Calculated properties

| Formula | Space group | System | Functional | Remark | E_int of the pair (< 0 for attraction) [eV] |
|---|---|---|---|---|---|
| NbGa5Se9 | P1 | close pair | SCAN+rVV10 | doubtful: it includes the strain energy of another functional's geometry | -0.673 |